1. wurtzite AlN with Mg on 25% of the cation sites and Zr on 25% of the cation sites, stress-free, one quasi-random Al24Mg12Zr12N48 cell: r2SCAN+rVV10 effective coordination number of N 3.8, average bond length lav of N 1.975 Å